Computed values

a (001)-oriented germanium monoarsenide surface [C2/m, No. 12] was studied in r2SCAN meta-GGA, where its ionization potential equals 5.26 eV.